{"formula": "TiAuZn2", "sg": "F-43m, #216", "xc": "BEEF-vdW", "calculated bandgap energy [eV]": 0.00}
{"formula": "Ag2Zn3Ga2", "sg": "C2/m", "case": "(100) surface, 4.3 Å film", "xc": "r2SCAN+SOC", "calculated bandgap energy [eV]": 0.00}
{"formula": "Rb2KNb3O9", "sg": "P3m1, #156", "xc": "AM05", "calculated bandgap energy [eV]": 2.21}
{"formula": "Ru2CoAl3", "sg": "P4/mmm, #123", "case": "(101) surface, 11.1 Å film", "xc": "HISS", "calculated bandgap energy [eV]": 0.00}
{"formula": "Mg5Pt6Al", "sg": "Immm, #71", "case": "(001) surface, 6.2 Å film", "xc": "r2SCAN", "calculated bandgap energy [eV]": 0.00}
{"formula": "CaRuRhC2", "sg": "I-4m2, #119", "case": "(100) surface, 11.1 Å film", "xc": "HSE06", "calculated bandgap energy [eV]": 0.00}
{"formula": "Cs2AgIrCl6", "sg": "Fm-3m, #225", "case": "(110) surface, 14.2 Å film", "xc": "PBEsol", "calculated bandgap energy [eV]": 0.19}
{"formula": "NaLi3H12Si8O24", "sg": "P1, #1", "xc": "HSE06", "calculated bandgap energy [eV]": 7.11}